amorphous indium gallium zinc oxide with an atomic ratio of In:Ga:Zn = 5:1:6, O atom (bonded to 4 Zn; 3.11 Å from the defect) at interstitial H (charge -1; as a hydroxyl; nearest metals Zn at 2.3 Å, Zn at 2.4 Å, Zn at 2.5 Å, In at 2.9 Å and Zn at 2.9 Å) by HSE06 on r²SCAN geometries (remark: such values missed their lab check; a learned potential made the glass; it may ionize in a larger cell; metals trap two of the electrons, and in HSE06 such forms are almost never as stable as charge +1; includes a lasting rearrangement of the glass) → C_Q (e²qQ/h) of ¹⁷O -1.55 MHz
bare amorphous Al2O3, etch step *AlF2 + HF(g) → *AlF2-F + H (on 1 O), where F is shared with Al (HF splitting its H-F bond; once the site has reacted with 2 HF), at a site with one Al that starts bonded to F at 1.67, F at 1.75, O at 1.87, O at 1.89 and O at 1.94 Å, 1.11 nm² cell by RPBE//r²SCAN+rVV10 (remark: not checked against measurements; a barrierless path may exist; a higher saddle may lie on the way; one patch of a glass that a learned potential made; other bonds change too; the molecule first splits at other atoms; the product isn't quite the equation's; the saddle covers only a later part of the step; the saddle covers only part of the step) → E<sub>a</sub>,rev (from an intermediate) 0.41 eV
Re/Ni(100) (single adatom) by RPBE (remark: the same calculation in r2SCAN+rVV10 missed its lab check on metal adatoms; one such structure, met by chance) → atomic adsorption energy with respect to the isolated atom, once incorporated into or reconstructing the surface -5.661 eV
Ge, S<sub>Ge</sub>–C<sub>Ge</sub>, at the measured lattice, charge 0, C3v symmetry, local vibrational mode: the highest of 2, 2-fold degenerate by HSE06 → harmonic wavenumber for a supercell of 64 lattice sites with single-k-point sampling 718 cm⁻¹
gas-phase reaction SiH<sub>3</sub>N(CH<sub>3</sub>)<sub>2</sub> + H<sub>2</sub>O<sub>2</sub> → SiH<sub>3</sub>OOH + HN(CH<sub>3</sub>)<sub>2</sub> by PBE0-D3(BJ)//ωB97X-D3(BJ) → enthalpy change from reactants to products at 298 K -26.6 kJ/mol
amorphous SiO<sub>2</sub> (1.4 free OH nm⁻²), one impact of a neutral 5 eV O atom, incident along the normal, on a line that passes 0.34 Å from O 0.6 Å below the top and 1.46 Å from Si 1.2 Å below the top, slab at 0 K, at the moment of the greatest force on the projectile by r²SCAN+rVV10 on r²SCAN geometries (remark: not checked against measurements; one trajectory, not a mean; a learned potential made the glass) → E<sub>pot</sub> relative to the resting slab plus the isolated projectile 1.77 eV
pristine Ru(0001) slab, band of the skeletal bend at O bonded to Al, C and Ru (mixed with the skeletal bend at Al bonded to C, O and three Ru; rock of CH3 bonded to C; the lower in wavenumber of 2 such; one mode per cell) at the reacting site after the step AlMe2(OiPr) → AlMe(OiPr)* + Me*, 1.0 nm² cell by r²SCAN+rVV10 (remark: the product may have lower forms) → relative contribution of the named vibration to the band 31 %
amorphous Ga-Zn oxide (Ga:Zn = 1:1), O atom (bonded to 1 Ga and 2 Zn; 2.84 Å from the defect) at an O vacancy holding two H (charge 0; as two H on metals; the missing O was bonded to 2 Ga and 1 Zn; nearest metals Ga at 1.8 Å, Ga at 1.9 Å, Zn at 2.4 Å, Zn at 2.6 Å and Ga at 3.4 Å) by LAK on r²SCAN geometries (remark: such values missed their lab check; a learned potential made the glass; includes a lasting rearrangement of the glass; the sign means little, as η is near 1) → C_Q (e²qQ/h) of ¹⁷O -4.11 MHz
monoclinic HfO2 in P21/c, Mg on Hf's site next to Sc on Hf's site, charge 0, spin 1/2, about C1 symmetry, nucleus: Mg with 7 O at 2.00 to 2.44 Å, part of the defect, 2.44 Å from the atom with the most spin by DD-PBE0 on HSE06 geometries (remark: the isotropic part lacks core polarization) → isotropic hyperfine constant a(²⁵Mg) 0.88 MHz, b(²⁵Mg) = (A∥ − a)/2 -0.25 MHz
NH2NH adsorbed on Rh(111) precovered with 1.9 (Cp) per nm², 1.57 nm² cell by rev-vdW-DF2 (remark: this method missed its lab check on clean surfaces; the clean surface's cell may differ in width) → adsorption energy penalty vs. the clean surface (positive = weaker binding) 0.33 eV
3C-SiC, Br<sub>C</sub>, charge +1, no free-carrier scattering by PBEsol (partly with r²SCAN force constants) + T-matrix and Boltzmann transport (remark: the same calculation in r2SCAN missed its lab check on dopants that give free carriers; the defect's scattering is probably a little low; may not be converged in the phonon mesh; from a small supercell, whose images affect the defect strongly) → lattice thermal conductivity at room temperature for a defect concentration of 1 × 10¹⁷ cm⁻³ 478 W/m-K, κ<sub>L</sub> at room temperature with 1 × 10¹⁸ defects/cm³ 448 W/m-K, phonon thermal conductivity at room temperature and a defect density of 1 × 10¹⁹ cm⁻³ 349 W/m-K, lattice thermal conductivity κ<sub>L</sub> (300 K, 1e20 defects/cm³) 184 W/m-K
HfO<sub>2</sub>:Sn (6.25 cat%) in the monoclinic P21/c phase, clamped to the polar phase's (001) plane at 0% biaxial strain, in its own lowest orientation, one quasi-random Hf30Sn2O64 cell by LDA (remark: not checked against measurements) → calculated band-gap energy (counting any defect levels) 3.7 eV